substrate-free brookite-type TiO₂ film ((210) orientation, 5 cation layers), indexed on a 9.2 × 5.4 × 5.1 Å cell, bare by one-shot HSE06 on r²SCAN+rVV10 orbitals and geometries (remark: not checked against measurements; one-shot gaps come out too wide in this compound; the k-mesh can miss a band edge) → depth of the conduction band minimum below the vacuum level, averaged over both faces 4.04 eV, theoretical energy band gap (counting any surface states) 4.2 eV
a free-standing (-111) film of 5 cation layers cut from monoclinic (P21/c) HfO2, with 4 × (O replaced by 2 F) on each face per 44 Å² cell by one-shot HSE06 on r²SCAN+rVV10 orbitals and geometries (remark: not checked against measurements; the k-mesh can miss a band edge) → electron affinity measured from the bulk EC to the mean of the two surface vacuum levels 4.95 eV
a free-standing (110) film of 8 cation layers cut from tetragonal (P42/nmc) Hf0.5Zr0.5O2, indexed on a 3.6 × 3.6 × 5.2 Å cell, Hf and Zr in alternate planes, in-plane lattice relaxed, with areas as cut, bare by HSE06 on r²SCAN+rVV10 geometries (remark: not checked against measurements; the k-mesh can miss a band edge) → electron affinity measured from the bulk EC to the mean of the two surface vacuum levels 3.08 eV
vacuum-separated ZrO₂ (101) slab containing 12 cation planes and constructed from the non-centrosymmetric orthorhombic structure (space group Pca2_1), polar axis c, with 1 × (F⁻ added on the positive face and O replaced by F on the negative face) per 37 Å² cell by r²SCAN+rVV10 (remark: not checked against measurements; the k-mesh can miss a band edge) → bulk-based EA of the positively polarized surface 2.46 eV, electron affinity E_vac − EC (bulk EC, surface with negative bound polarization charge) 2.99 eV
freestanding (101)-oriented rutile GeO₂ (P42/mnm) film 3 cation layers thick, bare by one-shot HSE06 on r²SCAN+rVV10 orbitals and geometries (remark: not checked against measurements; it may have no barrier to the lower form; only metastable; the k-mesh can miss a band edge) → electron affinity measured from the bulk EC to the mean of the two surface vacuum levels 4.76 eV